Calculated properties

Calculations on the reaction aniline → NHPh* + H* (by N-H scission, opening one of the surface's Si-O bonds) on SiO2(101) (α-cristobalite, 4.9 surface Cl/nm²) (simulation cell cross-section 1.63 nm²) with r2SCAN+rVV10 yield a dTS(H–O) of the bond formed in the reaction of 1.41 angstrom, a dTS(N–Si) of the bond formed in the reaction of 1.83 angstrom, a dTS(N–H) of the bond cleaved in the reaction of 1.11 angstrom, a dTS(O–Si) of the bond cleaved in the reaction of 2.37 angstrom and a lower bound on the magnitude of the imaginary vibrational frequency at the transition state of 276 cm⁻¹.